When CePd2Ge2 (I4/mmm) is calculated with r2SCAN, the bare Drude plasma energy is 4.08 eV, the minimum principal-axis bare plasma energy ħω_p,min is 3.61 eV, the ħω of the lowest plasmon is 14.94 eV, the −Re(ε)/Im(ε) at a wavelength of 633 nm is 0.43, the solar absorptance α<sub>s</sub> (opaque) is 43 % and the fraction of daylight transmitted by a 10-nm-thick film is 44 %.

We ran r2SCAN on Cu2Au5Al (Pbam) and found that its bare Drude plasma energy is 7.01 eV, its minimum principal-axis bare plasma energy ħω_p,min is 6.86 eV, its −Re(ε)/Im(ε) at a wavelength of 633 nm is 1.7, its solar absorptance α<sub>s</sub> (opaque) is 22 %, its fraction of daylight transmitted by a 10-nm-thick film is 40 % and its spectral extent of optical hyperbolicity is 0.00 eV.

We ran r²SCAN+rVV10 on Ba<sub>2</sub>NiIr (R3m) and found that its bare Drude plasma energy is 2.20 eV, its minimum principal-axis bare plasma energy ħω_p,min is 1.50 eV, its ħω of the lowest plasmon is 7.47 eV, its solar absorptance α<sub>s</sub> (opaque) is 54 %, its fraction of daylight transmitted by a 10-nm-thick film is 36 % and its spectral extent of optical hyperbolicity is 0.00 eV.

We ran r2SCAN on SrAgZn<sub>2</sub> (R3m) and found that its bare Drude plasma energy is 6.18 eV, its minimum principal-axis bare plasma energy ħω_p,min is 3.54 eV, its ħω of the lowest plasmon is 3.12 eV, its photon-energy span of the clear window above the plasmon is 0.00 eV, its −Re(ε)/Im(ε) at a wavelength of 633 nm is 1.0 and its solar absorptance α<sub>s</sub> (opaque) is 29 %.